Crystal	Space group	Case	Method	Remark	Result
hexagonal Ag1 In1 Sc1	P-62m	-	r2SCAN	-	E<sub>ad</sub> of H using r²SCAN -0.76 eV
(1 1 4) orthorhombic B1 Ni4 Si1 surface	Pnma	-	r2SCAN	-	E<sub>ad</sub> of H using r²SCAN -0.77 eV; E<sub>ad</sub> of N using r²SCAN -0.68 eV; E<sub>ads</sub>(H) − E<sub>ads</sub>(N) (r2SCAN) -0.085 eV
Y2Zn3	Cmcm	(010) surface	r2SCAN	-	E<sub>ad</sub> of H using r²SCAN -0.75 eV
(11-21) hexagonal Pd1 Tb1 Tl1 surface	P-62m	-	r2SCAN	-	E<sub>ad</sub> of H using r²SCAN -0.63 eV; E<sub>ad</sub> of S using r²SCAN -2.564 eV; E<sub>ads</sub>(H) − E<sub>ads</sub>(S) (r2SCAN) 1.94 eV
half-Heusler TiCoSb	F-43m	-	r2SCAN	−0.90 eV on another face	E<sub>ad</sub> of H using r²SCAN -1.14 eV
(10-10) hexagonal Ba1 Pt5 surface	P6/mmm	-	r2SCAN	-	E<sub>ad</sub> of H using r²SCAN -0.73 eV; DFT-r2SCAN CO adsorption energy -2.523 eV; r2SCAN adsorption energy of H relative to that of CO 1.80 eV
(1 0 0) cubic Sc1 Zr3 surface	Pm-3m	-	r2SCAN	-	E<sub>ad</sub> of H using r²SCAN -0.97 eV
(1 1 1) tetragonal B1 C1 Ni1 Zr1 surface	P4/nmm	-	r2SCAN	-	E<sub>ad</sub> of H using r²SCAN -0.74 eV; E<sub>ad</sub> of Cl using r²SCAN -1.89 eV; E<sub>ads</sub>(H) − E<sub>ads</sub>(Cl) (r2SCAN) 1.14 eV
(0 0 1) tetragonal In2 Ni9 Tb1 surface	P4/mbm	-	r2SCAN	-	E<sub>ad</sub> of H using r²SCAN -0.51 eV; E<sub>ad</sub> of O using r²SCAN -0.20 eV; E<sub>ads</sub>(H) − E<sub>ads</sub>(O) (r2SCAN) -0.31 eV
(10-11) C40 TaSi<sub>2</sub> surface	P6<sub>4</sub>22	slab: large	r2SCAN	-	E<sub>ad</sub> of H using r²SCAN -0.15 eV
(0001) ilmenite-type CoTiO<sub>3</sub> surface	-	-	r2SCAN	-	E<sub>ad</sub> of H using r²SCAN 0.377 eV
(0 0 1) MoSi2-type Ti<sub>2</sub>Zn surface	-	-	r2SCAN	-	E<sub>ad</sub> of H using r²SCAN -0.98 eV; E<sub>ad</sub> of S using r²SCAN -4.42 eV; E<sub>ads</sub>(H) − E<sub>ads</sub>(S) (r2SCAN) 3.45 eV